Computed values

According to DFT-r2SCAN, Zr4SeS3 [I4mm, tetragonal] (remark: doubtful) has an energy of mixing from ZrS and ZrSe in the P4/nmm structure of 16.48 meV/atom.